First-principles data

ωB97X-D3(BJ) gives the bimolecular gas-phase insertion step GeH2 + MoO2Cl2 → MoO2(GeH2Cl)Cl a Mo–Cl distance in the product (broken bond) of 3.62 angstrom, a MBO of the broken Mo–Cl bond in the product of 0.06, a product Mo-Ge bond length (bond formed by the reaction) of 2.57 angstrom, a BO_Mayer(Mo–Ge) of the new bond in the product of 0.89, a product Ge-Cl bond length (bond formed by the reaction) of 2.16 angstrom and a BO_Mayer(Ge–Cl) of the new bond in the product of 1.00.
ωB97X-D3(BJ) predicts that the transition state for the gas-phase ligand-exchange reaction MoH3Cl + SiH4 → MoH4 + SiH3Cl (on the triplet surface) has a d(Mo–Cl) of the breaking bond of 2.47 angstrom, a MBO(Mo–Cl) for the breaking bond of 0.54, a d(Si–H) of the breaking bond of 1.70 angstrom, a MBO(Si–H) for the breaking bond of 0.46, a bond-forming Mo···H distance of 1.75 angstrom and a MBO of the forming Mo–H bond of 0.48.
ωB97X-D3(BJ) gives the gas-phase protolysis MoHCl3 + H2 → MoH2Cl2 + HCl a reacting Mo-Cl bond length in reactant 1 of 2.22 angstrom, a Mayer bond order (MBO) of the reactive Mo–Cl bond in the first reactant of 1.10, a Hirshfeld charge of Mo in the first reactant of 0.57 e, a r_H–H (reacting bond, reactant 2) of 0.76 angstrom and a Mayer bond order of the reacting H–H bond in the second reactant of 1.00.